Computed values

- hexagonal Al₃Pd₂Y (#191): PBEsol average DOS within approximately ±0.4 eV of the Fermi level 0.419 states/eV per atom
- Ni4Co8Pd3Pt (P3m1): HSE06 average DOS within approximately ±0.4 eV of the Fermi level 0.297 states/eV per atom, spin polarisation in the vicinity of the Fermi level -13.75 %, largest local spin magnetic moment μ_spin 2.301 μ_B
- rhombohedral Al₆CuPdBa₂ (#166), Ca substitutional on Ba (Ca_Ba), substituted fraction x = 1/8: HSE06 average DOS within approximately ±0.4 eV of the Fermi level 0.233 states/eV per atom
- trigonal Sn₂PdPt₃La₂ (#156), neutral La-site vacancy (V_La) (8-fold site), simulation box of 32 atoms: HSE12 average DOS within approximately ±0.4 eV of the Fermi level 0.401 states/eV per atom
- trigonal Cu₂MgCaP₂ (#164), neutral P interstitial (Pᵢ), simulation box of 24 atoms: BEEF-vdW average DOS within approximately ±0.4 eV of the Fermi level 0.261 states/eV per atom
- rhombohedral Al₃PtCa₂ (#166), neutral Ca-on-Al antisite (Ca_Al), simulation box of 24 atoms: r²SCAN average DOS within approximately ±0.4 eV of the Fermi level 0.435 states/eV per atom
- tetragonal Sn₂Ag₂Ba (#139), Rb substitutional on Ba (Rb_Ba), substituted fraction x = 1/5: r2SCAN+SOC average DOS within approximately ±0.4 eV of the Fermi level 0.403 states/eV per atom
- cubic Pd₃S₄ (#227), neutral S-on-Pd antisite (S_Pd) (6-fold site), simulation box of 56 atoms: r2SCAN+rVV10 average DOS within approximately ±0.4 eV of the Fermi level 0.435 states/eV per atom